Ga₇As₃Sb₄ (Cm), Pb_Ga (site 5 of 7), 1 in 21 by PET-MAD-S 1.6 (machine-learned potential) → ΔE_sub 1.40 eV
Pd₈CuIn₂, film, in (100) orientation,, about 13 Å thick (on the ordered crystal's own axes), with Ga for the outermost In by HSE03 (remark: doubtful: this k-mesh is coarse for a metal) → work function 4.68 eV
Sc₃Cu₇Zn₂ (R3̄m), Ag_Cu (7-fold site), 14.3% Ag by r²SCAN+D3(BJ) → electronic DOS in a window of about ±0.4 eV centered on the Fermi energy 0.632 states/eV per atom
Sc6Ru5Sn (Immm), (001) surface, 20.3 Å film by DFT-PBEsol → surface energy γ 2.23 J/m^2
CdSnAsSb (I2₁2₁2₁) by DFT-PBEsol → average volume per atom 31.0 Å³ per atom
BaCuSF (P4/nmm), (100) slab, 8.1 Å film by hybrid DFT (HSE06) → calculated minimum direct band gap 2.857 eV [lab value: BaCuSF (P4/nmm): band gap 3.2 eV (298 K, bulk, undoped)]
PtCu₂Al₂ (P3m1), Cu_Al[0] (9-fold site), 30-atom cell, from the pure elements by DFT (r2SCAN) → formation enthalpy 1.23 eV
Sb₂SeTe₂ (C2/m), 2D sheet, 1 layer by SevenNet-l3i5+D3(BJ) (machine-learned potential) → cleavage energy Ecl 0.43 J/m^2